At the LDA level, a neutral vacant Sn site (Va(Sn)) in Cu₂ZnSnS₄ (space group I4̄) (32-atom host supercell) shows a theoretical highest occupied to lowest unoccupied eigenvalue gap of 0.000 eV.

At the PBE0@PBE level, a sheet of BN (space group P-6m2) (3 layers) shows a CBM depth below vacuum of 0.52 eV. Experimentally, BN (cubic, F-43m) has an electron affinity of -0.3 eV.

At the PBE level, a (112̄0)-oriented surface of LaYO₃ (space group P3̄m1) (film thickness 5.7 Å) shows an IP of 3.56 eV.

At the PBE level, a sheet of InGaS2 (remark: doubtful: the cell and its end members may not have kept one structure) shows an alloy formation energy referenced to the corresponding InS and GaS sheets of 9.484 meV/atom.

At the LDA level, L21 VCo₂Sn (remark: doubtful) shows a density of states within about 0.4 eV of the Fermi energy of 1.134 states/eV per atom and a spin polarization near the Fermi level of 24.60 %.

At the PW91 level, a (110)-oriented surface of zircon-type HfSiO₄ (film thickness 9.3 Å) (remark: doubtful: it includes the strain energy of another functional's geometry) shows a γ_surf of 1.20 J/m2.

At the PBE+D3 level, an atomically thin sheet of PbSnI₆ (space group R3) (2 monolayers) shows an IP of 6.06 eV.

According to SevenNet-l3i5 (machine-learned potential), an atomically thin sheet of Al₃BN₄ (remark: doubtful: the cell and its end members may not have kept one structure) has an alloy formation energy referenced to the corresponding BN and AlN sheets of 177.2 meV/atom.

According to PBE, a (112̄0)-oriented surface of PbS (space group P6₃mc) (film thickness 8.2 Å) (remark: doubtful: it includes the strain energy of another functional's geometry) has a γ_surf of 0.26 J/m2.

At the PBEsol level, L10 NiFe (space group P4/mmm) shows a density of states within about 0.4 eV of the Fermi energy of 0.797 states/eV per atom, a spin polarization near the Fermi level of -26.38 % and a maximum local spin moment of 2.554 μB. Measurements on Fe0.5Ni0.5 (alloy, Fm-3m) find an ordered moment of 2.6 μB (for Fe, neutron diffraction and magnetometry).

According to r2SCAN, a (101̄0)-oriented surface of hcp Ni (film thickness 12.9 Å) has a density of states within about 0.2 eV of the Fermi energy of 1.502 states/eV per atom, a spin polarization near the Fermi level of -79.84 % and a maximum local spin moment of 0.927 μB.

According to rSCAN, a (100)-oriented surface of PbFCl-type ZrOS (film thickness 3.6 Å) (remark: doubtful: it includes the strain energy of another functional's geometry) has a γ_surf of 0.44 J/m2.

According to PBEsol, a neutral O interstitial in AuSn4 (space group C2/c) (30-atom cell, Au-rich) has a defect formation energy of -1.74 eV.

According to PBEsol, a thin (101̄0)-oriented layer of MnPdGe (thickness of about 10 Å, with substitution of the outermost Pd by Ni) has a magnetic moment of 1.20 μ_B/atom.

According to PBE, GeSiC₂ (space group R3m) has a theoretical widest DOS gap near the Fermi level E_F of 0.387 eV and a theoretical highest occupied to lowest unoccupied eigenvalue gap of 0.387 eV.

At the PBE+D3(BJ) level, neutral O in an interstitial position (Oᵢ) in wurtzite SnC (space group P6₃mc) (36-atom host supercell) shows a theoretical widest DOS gap near the Fermi level E_F of 0.935 eV and a theoretical highest occupied to lowest unoccupied eigenvalue gap of 0.935 eV.

At the MACE-MPA-0 (machine-learned potential) level, a neutral S-on-W antisite in WVS3Se (space group P3m1) (24-atom cell, from the pure elements) (remark: doubtful: it includes the strain energy of another functional's geometry) shows a defect formation energy of 5.65 eV.

At the MS2 level, SrHfO3 (space group Imma) (remark: doubtful: it includes the strain energy of another functional's geometry) shows a formation enthalpy of -3.55 eV/atom. In the lab, SrHfO3 (Pnma) shows a formation enthalpy of -426.26 kcal/mol (298 K).

According to HSE06@PBE, an atomically thin sheet of Sn₄SSe₂Te (space group Pm) (1L nanosheet) has an IP of 4.27 eV.

According to PW91, a (001)-oriented surface of B33 ZrNi (film thickness 12.2 Å) (remark: doubtful: it includes the strain energy of another functional's geometry) has a γ_surf of 1.86 J/m2.

According to PBE, a (112̄0)-oriented surface of ScGaO₃ (space group R3̄) (film thickness 10.4 Å) has a γ_surf of 1.24 J/m2.

At the PBE+D3(BJ) level, a sheet of Hg2AsI (space group R3m) (2 layers) shows a mean nearest-neighbour distance of 2.692 Å, a height difference Δz between the highest and lowest atoms of 11.81 Å and a mean spacing of neighbouring layers of 7.654 Å.

At the PBEsol level, a (100)-oriented surface of Sr₂TiSnO₆ (space group I4/m) (film thickness 5.6 Å) shows an IP of 5.51 eV.

At the PBEsol level, a thin (110)-oriented layer of Ga₂Cu (thickness of about 10 Å, with substitution of the outermost Ga by In) shows an electron work function of 4.24 eV.